Computed values

Mg₂Ga in P-62m, No. 189; r2SCAN+rVV10 (remark: doubtful: it includes the strain energy of another functional's geometry); E_form -0.2 eV/atom [expt.: Mg2Ga (P-62c): formation enthalpy -27.2 kJ/mol (derived from measured fusion and liquid mixing enthalpies, fusion and mixing calorimetry)]
AgAu₄SbSn₂ in Pmm2, No. 25; DFT (PBEsol); E_form 0.0 eV/atom
MoBiF₆ in R-3, No. 148; DFT (PBEsol); reflectivity at 589 nm 10.32 %; n at 589 nm 1.876; Im(ñ) at 589 nm 0.311; n at 193 nm 1.984; Im(ñ) at 193 nm 0.545
MoInO₄ in P-3m1, No. 164; DFT (PBEsol); effective mass of electrons 2.61 mₑ
Sc3Cu4 in I4/mmm, -0.8% biaxial strain in the (001) plane; hybrid DFT (HSE06); DOS within ~0.2 eV of E_F 0.389 states/eV per atom; spin polarization P close to the Fermi level 21.31 %; highest spin moment of any atom 0.342 μ_B; elastic strain energy 0.791 meV per atom; half-trace of the in-plane stress tensor (compression negative) -1.034 GPa
C₄H₁₁NO₂Te in Pmn2₁, No. 31; HSE06+BSE; electron–hole binding energy of the lowest direct excitonic state 1.334 eV; energy of the lowest optically active exciton 3.121 eV; refractive index n at 589 nm with electron-hole interaction 1.862
Sn3Si6C in Imm2, +1% biaxial strain in the (001) plane, other dimensions held; mBEEF; calculated E_gap 0.0 eV
MgPbP₂ in I-42d, No. 122, uniaxial strain ε = +2.4% along [001]; r2SCANh; strong optical absorption onset E_onset at 10 μm⁻¹ 1.895 eV; reflectivity at 589 nm 41.60 %; n at 589 nm 4.290; Im(ñ) at 589 nm 1.182; n at 193 nm 1.675; Im(ñ) at 193 nm 2.346